At the ωB97X-D3(BJ) level, the reactant adduct in the vapor-phase protolysis step MoOCl₄ + N₂H₄ → MoO(NH₂NH)Cl₃ + HCl (singlet) shows a distance between the H and Cl atoms that become bonded in the reaction of 2.64 Å and a Mayer bond index of the H-Cl bond that the reaction creates of 0.03.